DFT-r2SCAN run on S at the symmetric Σ7 [-111] tilt grain boundary on the (321) plane in bcc Mo, Mo-site substitution, d = 1.8 Å from the GB plane, GB area per solute 0.93 nm² (remark: this method missed its lab check) finished: ΔE_seg (bulk Mo substitutional reference, negative = exothermic segregation) = -1.81 eV